Calculated properties

At the LDA level, GeSi (space group Iba2) shows an electronic DOS in a window of about ±0.2 eV centered on the Fermi energy of 0.156 states/eV per atom.